We ran DFT (r2SCAN) on La₂O₈RhRu in P1̄, triclinic and found that its K0 is 90 GPa.